Calculations on Sr<sub>2</sub>Y<sub>2</sub>O<sub>4</sub>IBr [P4mm] with DFT-r2SCAN yield a volume of 22.0 Å³ per atom.

Calculations on MgCdS<sub>2</sub> [P3m1] (lattice parameters set to MgZnS<sub>2</sub> values) with rSCAN yield a computed band gap of 2.83 eV.

With DFT-r2SCAN, we obtain for Ca<sub>3</sub>SiO [Imma] (-4.5% biaxial strain in (010), no Poisson relaxation) a mean distance to the nearest neighbour of 2.433 Å, a shortest distance from Si to its first shell of neighbours of 3.048 Å and a longest distance from Si to its first shell of neighbours of 3.356 Å.

Calculations on MnFe<sub>3</sub>Co<sub>2</sub> [Pm] with RPA@PBEsol (remark: doubtful: it includes the strain energy of another functional's geometry) yield an energy of formation of 0.01 eV per atom.

Calculations on W2Mo5Co [Pmmm] with r2SCAN+rVV10 yield a density of states within about 0.2 eV of the Fermi level of 0.573 states/eV per atom, a spin polarisation near the Fermi level of 11.81 % and a largest spin moment on one atom of 1.818 μB.

Calculations on WMo<sub>2</sub>S<sub>2</sub>Se<sub>2</sub>Te<sub>2</sub> [P3m1] (under biaxial strain of -2% in the (0001) plane) with PBE0 yield a computed smallest direct gap of 1.308 eV.

With r2SCAN+D3(BJ), we obtain for RbLiSe [P4/nmm] (+2.4% uniaxial strain along [100]) a volume of 26.2 Å³ per atom.

With DFT-PBEsol, we obtain for CdCuAs [I4<sub>1</sub>md] a volume of 18.4 Å³ per atom.

With DFT-PBEsol, we obtain for Co<sub>5</sub>Pd<sub>4</sub>Ni [P3m1] (-1% [1-100] uniaxial strain) a volume of 12.2 Å³ per atom.

Calculations on Ba<sub>3</sub>SrPd<sub>4</sub>Te<sub>4</sub> [C2] with MACE-MPA-0 (machine-learned potential) yield a volume of 30.0 Å³ per atom.

Calculations on SrAu<sub>2</sub>Ga<sub>2</sub> [P4/nmm] (P = 4 GPa) with DFT-r2SCAN yield a lattice constant a of 4.432 Å, a lattice constant c of 10.39 Å, a density of 10.11 g/cm³, a mean distance to the nearest neighbour of 2.719 Å, a shortest distance from Au to its first shell of neighbours of 2.524 Å and a longest distance from Au to its first shell of neighbours of 2.590 Å.

With DFT-PBEsol, we obtain for Ti7FeN2 [Fm-3m] (remark: not the ground state) a lowest optical phonon at the zone centre (negative if imaginary) of -72.10 cm⁻¹.

With DFT-r2SCAN, we obtain for Mn2FeAl3 [P4/mmm] (-2% biaxial strain in the (001) plane) a density of states within about 0.4 eV of the Fermi level of 0.659 states/eV per atom, a spin polarisation near the Fermi level of -18.90 % and a largest spin moment on one atom of 2.471 μB.

With optB88-vdW, we obtain for T′-La<sub>2</sub>CuO<sub>4</sub> [I4/mmm] (remark: doubtful: it includes the strain energy of another functional's geometry) an energy of formation of -2.95 eV per atom.

With HSEsol, we obtain for ZrMo<sub>2</sub>Se<sub>8</sub> [C2/m] a computed band gap of 0.00 eV.

With DFT (LDA), we obtain for PtPd<sub>3</sub>Ge<sub>4</sub> [Pm] (applied [100]–[010] shear of +2.25%) a density of states within about 0.2 eV of the Fermi level of 0.272 states/eV per atom.

Calculations on VPt<sub>3</sub> [P6<sub>3</sub>/mmc] with DFT-r2SCAN yield an elastic constant C33 of 399.1 GPa, an elastic constant C44 of 61.73 GPa, a Poisson's ratio (Hill average) of 0.353, a longitudinal speed of sound in a polycrystal of 4.561 km/s, a transverse speed of sound in a polycrystal of 2.171 km/s and an elastic Debye temperature of 296.7 K.

With B3LYP, we obtain for BaPbZn<sub>2</sub>O<sub>2</sub>S<sub>2</sub> [P3m1] a computed band gap of 3.54 eV.

Calculations on zinc-blende SiGe [F-43m] with vdW-DF2 yield a shear modulus (Hill average) of 52.81 GPa, an elastic constant C44 of 63.66 GPa, a transverse speed of sound in a polycrystal of 3.892 km/s and an elastic Debye temperature of 442.0 K.

Calculations on BaTiP<sub>2</sub> [R-3m] with PBEsol+DMFT yield a largest lasting moment of a d shell in the paramagnet of 0.031 μB, a largest instantaneous moment of a d shell of 1.474 μB and a mass enhancement of the quasiparticles of 1.056.

Calculations on CdPtSi [Pnma] with DFT-r2SCAN yield an energy of formation of -0.40 eV per atom.

Calculations on LaAuCu<sub>2</sub> [Cmcm] with DFT-r2SCAN yield an energy of formation of -0.41 eV per atom.

With DFT-HSE06, we obtain for TiNi<sub>6</sub>Ge<sub>6</sub> [P6/mmm] a computed band gap of 0.00 eV.

With DFT-PBEsol, we obtain for CdLi5 [P-62m] a density of states within about 0.2 eV of the Fermi level of 0.418 states/eV per atom.